Computed values

When the (Mg_Si + Ti_Si) complex in 4H-SiC (in its lowest form at each charge) is calculated with DD-r2SCAN (remark: not checked against measurements), the lowest principal value of the force dipole tensor at defect charge q = -2, Fermi level at the top of the valence band (positive when it dilates the crystal) is 14.9 eV, the intermediate principal value of the elastic dipole tensor (positive = expansive) for charge state -2, Fermi level at the VBM is 20.3 eV and the P_1 in the -2 charge state for E_F = E_v (elastic dipole principal values ordered P_1 ≥ P_2 ≥ P_3, positive for dilatation of the crystal) is 23.5 eV.
We ran DD-r2SCAN on Si on Al's site next to Zr on Al's site in α-Al2O3 (R-3c) (in its lowest form at each charge) (remark: the pair may not be bound; not checked against measurements) and found that its lowest principal value of the force dipole tensor at defect charge q = +2, Fermi level at the top of the valence band (positive when it dilates the crystal) is 10.0 eV, its intermediate principal value of the elastic dipole tensor (positive = expansive) for charge state +2, Fermi level at the VBM is 10.3 eV and its P_1 in the +2 charge state for E_F = E_v (elastic dipole principal values ordered P_1 ≥ P_2 ≥ P_3, positive for dilatation of the crystal) is 21.6 eV.
When La on Hf's site next to interstitial H in monoclinic HfO2 (P21/c) (in its lowest form at each charge) is calculated with HSE06 (remark: not checked against measurements), the lowest principal elastic dipole moment at charge 0 (positive sign: defect expands the lattice) is 14.5 eV, the P_2 (q = 0), elastic dipole tensor eigenvalue with P_1 ≤ P_2 ≤ P_3 (positive for expansion) is 22.7 eV and the maximum eigenvalue of the elastic dipole tensor P_ij for q = 0 (positive = expansive) is 23.8 eV.
When the (B_Ga + Cd_Ga) complex in alpha-GaN (in its lowest form at each charge) is calculated with HSE06 (remark: not checked against measurements), the lowest principal value of the force dipole tensor at defect charge q = -1, Fermi level at the top of the valence band (positive when it dilates the crystal) is -8.6 eV, the intermediate principal value of the elastic dipole tensor (positive = expansive) for charge state -1, Fermi level at the VBM is -5.4 eV and the P_1 in the -1 charge state for E_F = E_v (elastic dipole principal values ordered P_1 ≥ P_2 ≥ P_3, positive for dilatation of the crystal) is -5.0 eV.
When the (B_Mg + Ti_Mg) complex in rock salt MgO (in its lowest form at each charge) is calculated with HSE06 (remark: the supercell may bias an open shell's anisotropy; not checked against measurements), the lowest principal value of the force dipole tensor at defect charge q = +2, Fermi level at the top of the valence band (positive when it dilates the crystal) is 3.0 eV, the intermediate principal value of the elastic dipole tensor (positive = expansive) for charge state +2, Fermi level at the VBM is 4.4 eV and the P_1 in the +2 charge state for E_F = E_v (elastic dipole principal values ordered P_1 ≥ P_2 ≥ P_3, positive for dilatation of the crystal) is 10.2 eV.
When the (Ga_As + O_As) complex in zinc blende GaAs (No. 216) (in its lowest form at each charge) is calculated with r²SCAN (remark: the spin is unsure), the lowest principal value of the force dipole tensor at defect charge q = +1, Fermi level at the top of the valence band (positive when it dilates the crystal) is -14.1 eV, the intermediate principal value of the elastic dipole tensor (positive = expansive) for charge state +1, Fermi level at the VBM is -5.9 eV and the P_1 in the +1 charge state for E_F = E_v (elastic dipole principal values ordered P_1 ≥ P_2 ≥ P_3, positive for dilatation of the crystal) is 7.3 eV.